orthorhombic TlO4Cl, (001) surface, 11.2 Å film by DFT-HSE06 → surface energy 0.07 J/m2
Co4Ga3Al in P4/mmm, No. 123, (110) surface, 10.0 Å film by DFT-HSE06 (remark: doubtful: it includes the strain energy of another functional's geometry) → surface energy 1.92 J/m2
La3Pd in Cmcm, No. 63, (110) surface, 11.0 Å film by r2SCAN+SOC → surface energy 0.93 J/m2
GdNbO4 in I41/a, (001) surface, 8.3 Å film by N12 (remark: doubtful: it includes the strain energy of another functional's geometry) → surface energy 0.74 J/m2